Simulation summary

At the PBE0-D3(BJ)//ωB97X-D3(BJ) level, the gas-phase dissociative electron attachment e⁻ + Hf(NMe2)3(OAc) → Hf(NMe2)3 + OAc⁻ (remark: not checked against measurements) shows a reaction threshold energy from thermochemistry at 0 K of 2.59 eV.
At the r2SCAN on HSE06 geometries level, the B_Al-H_i associate in AlN (charge 0, spin 1/2, about Cs symmetry, nucleus: Al with 4 N at 1.89 to 1.96 Å, 3.28 Å from the atom with the most spin) (remark: this charge is never the stable one; the isotropic part lacks core polarization) shows a ²⁷Al isotropic hyperfine coupling constant of 72.7 MHz and an axial part b of the aluminum-27 hyperfine interaction (A∥ = A_iso + 2b) of 3.30 MHz.